Compound & Symmetry & Case & Functional & Remark & Result \\
\hline
La4YAu5 & P4/mmm & (101) surface, 14.4 Å film & BEEF-vdW & doubtful: it includes the strain energy of another functional's geometry & surface energy 1.07 J/m² \\
TiLiRb2Cl6 (10-10) surface & P-3m1 & d_slab = 6.0 Å & SOGGA & - & work function 3.24 eV \\
Sn2Pb5Se7 & Immm & neutral antisite Sn on the Se sublattice (SnSe) (site 4 of 4), 28 atoms/cell & DFT (PBEsol) & doubtful & net spin moment of the cell 0.218 μB; largest spin moment on one atom 0.040 μB \\
hexagonal chromium disilicide & - & substitutional Sn impurity at the Cr site (SnCr), 1-in-9 replacement & BLYP & - & calculated gap between filled and empty levels 0.000 eV \\
PbSb2O6-type calcium metaantimonate & - & - & G0W0+BSE & - & binding energy of the lowest direct exciton 0.852 eV; energy of the lowest bright exciton 5.184 eV; refractive index at 589 nm with excitons 1.835 \\
CuSr2Si2O7 & P-421m & - & HSE06 hybrid DFT & - & lattice constant a 8.122 Å; lattice constant c 5.077 Å \\
CaNiRuGe2 & I-4m2 & neutral Ni-on-Ge antisite, 25-atom cell, from the pure elements & optPBE-vdW & doubtful: it includes the strain energy of another functional's geometry & defect formation energy 1.28 eV \\
Zr3HfSb2P2 (11-20) surface & P3m1 & d_slab = 5.7 Å & HSE06 hybrid DFT & doubtful: it includes the strain energy of another functional's geometry & surface energy 1.59 J/m² \\
Au4Mg5Ge & P4/mmm & - & r2SCAN meta-GGA & - & lattice constant a 3.246 Å; lattice constant c 16.89 Å \\
Zn2EuSi2 & Fmmm & - & mBEEF & - & density of states within about 0.4 eV of the Fermi level 0.343 states/eV per atom; spin polarisation near the Fermi level 52.68 %; largest spin moment on one atom 6.695 μB \\
InZnRh4Sc2 & C2/m & - & HISS & - & density of states within about 0.4 eV of the Fermi level 0.238 states/eV per atom \\
AlAu6MgBa2 (10-10) surface & R-3m & d_slab = 7.9 Å & r2SCAN meta-GGA & - & density of states within about 0.2 eV of the Fermi level 0.344 states/eV per atom \\